Calculated properties

Pt$_4$Ru$_5$ in No. 139, +1% uniaxial strain along [110] | DFT (PBEsol) | density of states within about 0.2 eV of the Fermi level 0.876 states/eV per atom | energy relative to the unstrained cell 1.634 meV/atom | uniaxial stress, positive in tension 3.694 GPa
Ga$_2$B$_3$NSb$_4$ in No. 160 | DFT (PBEsol) | density of states within about 0.2 eV of the Fermi level 0.290 states/eV per atom
Co$_2$Ni$_3$Ru in No. 156 | rSCAN | density of states within about 0.2 eV of the Fermi level 1.142 states/eV per atom | spin polarisation near the Fermi level -53.34 % | largest spin moment on one atom 2.054 μB
theta-CuAl$_2$ in No. 140 | WC | density of states within about 0.2 eV of the Fermi level 0.339 states/eV per atom
Nb$_3$B$_2$ in No. 127, +2.4% biaxial strain in the (001) plane, other dimensions held | DFT (PBEsol) | density of states within about 0.2 eV of the Fermi level 0.277 states/eV per atom | energy relative to the unstrained cell 25.31 meV/atom | mean in-plane stress, positive in tension 13.73 GPa
Co$_4$Y$_2$Si$_3$P in No. 99, +2% uniaxial strain along [110], other dimensions held | r2SCAN meta-GGA | density of states within about 0.2 eV of the Fermi level 0.488 states/eV per atom | spin polarisation near the Fermi level 31.36 % | largest spin moment on one atom 0.698 μB | energy relative to the unstrained cell 4.459 meV/atom | uniaxial stress, positive in tension 4.129 GPa
Pd$_6$PtCr in No. 123 | r²SCAN+SOC | density of states within about 0.2 eV of the Fermi level 1.328 states/eV per atom | largest spin moment on one atom 3.361 μB | largest orbital moment on one atom, in size 0.080 μB
PtHfSe$_2$Te$_2$ in No. 12 | HSE06 hybrid DFT | density of states within about 0.2 eV of the Fermi level 0.099 states/eV per atom